First-principles data

[DD-r2SCAN] theta-aluminum oxide in C2/m, (Si_Al–N_O) defect complex, most stable configuration of each charge state (remark: not checked against measurements): relaxation volume (charge +1, Fermi level at the valence band top) = 0.5 Å³, relaxation volume (charge +1, Fermi level at the conduction band bottom) = 7.7 Å³